Formula; System; Method; Remark; Result
(11-20)-plane 180° domain wall of wz-Al0.500Sc0.250Y0.250N; the armchair inversion boundary, one random arrangement of 240 sites; HSE06 on r2SCAN+rVV10 geometries; not checked against measurements; "domain wall formation energy (DWE) 160 mJ/m²; mean DW migration barrier, planar wall, per step 126 mJ/m²"
(10-10)-plane 180° domain wall of wz-Al0.417In0.583N; the zigzag inversion boundary IDB*, one random arrangement of 216 sites; r2SCAN on r2SCAN+rVV10 geometries; not checked against measurements; domain wall formation energy (DWE) 250 mJ/m²
(21-30)-plane 180° domain wall of wz-BN; an IDB* with a kink every 2½ cells, whose step moves those kinks, at +4% biaxial strain across the polar axis; r2SCAN; not checked against measurements; "domain wall formation energy (DWE) 757.4 mJ/m²; barrier to domain-wall propagation by one step, whole wall moving together 610.4 mJ/m²; polarization difference across the domain wall 402.9 μC/cm²"
(10-10)-plane 180° domain wall of wz-Ga0.917In0.083N; the zigzag inversion boundary IDB*, one random arrangement of 216 sites; r2SCAN+rVV10; not checked against measurements; "domain wall formation energy (DWE) 319 mJ/m²; mean DW migration barrier, planar wall, per step 572 mJ/m²"
(11-20)-plane 180° domain wall of wz-Zn0.583Mg0.417O; the armchair inversion boundary, one random arrangement of 240 sites; HSE06 on r2SCAN+rVV10 geometries; not checked against measurements; "domain wall formation energy (DWE) 150 mJ/m²; mean DW migration barrier, planar wall, per step 129 mJ/m²"
(10-10)-plane 180° domain wall of wz-Al0.833B0.167N; the zigzag inversion boundary IDB*, one random arrangement of 216 sites; HSE06 on r2SCAN+rVV10 geometries; not checked against measurements; "domain wall formation energy (DWE) 245 mJ/m²; mean DW migration barrier, planar wall, per step 465 mJ/m²"
(21-30)-plane 180° domain wall of wz-ZnO; an IDB* with a kink every 2½ cells, whose step moves those kinks, at +3% biaxial strain across the polar axis; PBEsol; not checked against measurements; "domain wall formation energy (DWE) 145.9 mJ/m²; barrier to domain-wall propagation by one step, whole wall moving together 54.5 mJ/m²; polarization difference across the domain wall 145.6 μC/cm²"
180° domain wall of (110) orientation in Hf0.5Zr0.5O2 in its polar orthorhombic Pca2_1 structure; a twin that exchanges a and b, by the operation (b,a,-c), cations ordered in planes that alternate along c; HSE06 on r2SCAN+rVV10 geometries; not checked against measurements; "domain wall formation energy (DWE) 474 mJ/m²; barrier for rigid one-step wall motion, O staying in its cation tetrahedron 98.3 mJ/m²"